DFT results

* InAsS4 (No. 82), point defect Ge_As, 1 out of 5: PET-OMat-S+D3(BJ) (machine-learned potential) energy of substitution -0.37 eV
* SnSi7Ge8 (No. 115), point defect Al_Si (site 3 of 4), 1 out of 14: DFT-r2SCAN energy of substitution 0.17 eV
* VMn2As (No. 225), point defect Ge_As, 1 out of 8: DFT-PBEsol energy of substitution -0.35 eV
* PoSe3 (No. 229), point defect Ag_Po, 1 out of 16: DFT (LDA) (remark: doubtful: the cell isn't fully relaxed) energy of substitution -0.67 eV
* wurtzite ZnS (No. 186), point defect Pt_Zn, 1 out of 18: DFT-r2SCAN energy of substitution 3.26 eV
* IrPtCuAl (No. 216), point defect Pd_Pt, 1 out of 8: MACE-MPA-0 (machine-learned potential) energy of substitution 0.10 eV
* Pt3S2Se4, point defect Cl_Se (site 1 of 2) in a sheet, 1 out of 12: DFT (LDA) (remark: doubtful: it includes the strain energy of another functional's geometry) energy of substitution 0.26 eV
* Ti6Al7 (No. 166), point defect Ge_Al (6-fold site), 1 out of 28: r²SCAN+D3(BJ)-ATM energy of substitution 0.27 eV
* MgCd3Se2Te2 (No. 156), point defect Cl_Se (site 1 of 4), 1 out of 12: MACE-MPA-0+D3(BJ) (machine-learned potential) energy of substitution 0.02 eV
* Rb2PdSe2 (No. 71), point defect Ba_Rb, 1 out of 16: DFT-PBEsol (remark: doubtful) energy of substitution -1.14 eV
* InGa2Al2Sb5 (No. 8), point defect Pb_Ga (site 1 of 2), 1 out of 6: r²SCAN+rVV10 (remark: doubtful) energy of substitution 1.19 eV
* Ti3Bi (No. 223), point defect Si_Bi, 1 out of 8: SCAN (remark: doubtful: it includes the strain energy of another functional's geometry) energy of substitution -1.05 eV